Computed values

CdS (space group F-43m), tensile loading in the [100] direction, uniaxial stress state; r2SCAN (remark: past the first instability in r2SCAN); distance between the Cd-S neighbours that the load stretches most (at 25% tensile strain) 2.639 Å; distance between the Cd-S neighbours that the load stretches most (at 27.5% tensile strain) 2.656 Å; distance between the Cd-S neighbours that the load stretches most (at 30% tensile strain) 2.674 Å; distance between the Cd-S neighbours that the load stretches most (at 32.5% tensile strain) 2.694 Å; distance between the Cd-S neighbours that the load stretches most (at 35% tensile strain) 2.715 Å; distance between the Cd-S neighbours that the load stretches most (at 37.5% tensile strain) 2.736 Å